Au5Ag3In6Sn2 (space group Pmm2) by HSE12s -> density of electronic states g(E) within roughly 0.4 eV on either side of the Fermi level 0.284 states/eV per atom